First-principles data

According to DFT (LDA), a bilayer of PtSSe (Se-Pt-S from the bottom) on H-MoTe2 in AbA CbA stacking (site letters run upward, cations lowercase and anions uppercase, layers constrained to equal in-plane lattice constants) (remark: not checked against measurements) has a valence band maximum relative to the vacuum above of -6.011 eV and a conduction band minimum relative to the vacuum above of -5.034 eV.

At the r2SCAN+rVV10 level, a 3-layer stack of α-In2Se3-type Ga2Se3 (fourfold side down) in AbBcA BcCaB CaAbC stacking (stacking written from the bottom layer up, anion sites capitalized) (remark: not checked against measurements; rough, as the gap is nearly or fully closed) shows a valence band maximum relative to the vacuum above (at 0.32 of the way from Γ to M) of -6.374 eV, a share of the valence band maximum on layer 1 from the bottom of 0.00 %, a share of the valence band maximum on layer 2 from the bottom of 0.00 %, a share of the valence band maximum on layer 3 from the bottom of 100 %, a conduction band minimum relative to the vacuum above (at M) of -6.356 eV and a share of the conduction band minimum on layer 1 from the bottom of 95 %.

According to r2SCAN+rVV10, two CdI₂-type ZnBr₂ monolayers stacked antiparallel in AbC AcB stacking (stacking written from the bottom layer up, anion sites capitalized) (remark: not checked against measurements) has a valence band maximum relative to the vacuum above (at 0.24 of the way from Γ to M) of -7.320 eV, a share of the valence band maximum on layer 1 from the bottom of 52 %, a share of the valence band maximum on layer 2 from the bottom of 48 %, a conduction band minimum relative to the vacuum above (at M) of -3.388 eV, a share of the conduction band minimum on layer 1 from the bottom of 42 % and a share of the conduction band minimum on layer 2 from the bottom of 58 %.

According to DFT (LDA), a bilayer of GaSe-type GaInSe2 (Se-In-Ga-Se from the bottom) on GaSe-type GaInSe2 (Se-Ga-In-Se from the bottom) in AbbA BaaB stacking (stacking written from the bottom layer up, anion sites capitalized) (remark: not checked against measurements) has a valence band maximum relative to the vacuum above of -5.613 eV and a conduction band minimum relative to the vacuum above of -4.514 eV.